Computed values

Task: estimate the DFT-r2SCAN result for the (100) surface of Hf₂NbSb (P4/mmm, No. 123) (a half-occupied layer of NbSb termination above 2 Hf).
Answer: vertical relaxation of surface niobium (negative towards the centre of the slab) -0.40 Å and vertical relaxation of surface antimony (negative towards the centre of the slab) 0.02 Å

Q: What does DFT-r2SCAN give for the (101) surface of ScPtGe (Pnma, No. 62) (Sc₂PtGe termination above Pt)?
A: The vertical relaxation of surface platinum (negative towards the centre of the slab) is -0.38 Å and the vertical relaxation of surface germanium (negative towards the centre of the slab) is 0.02 Å.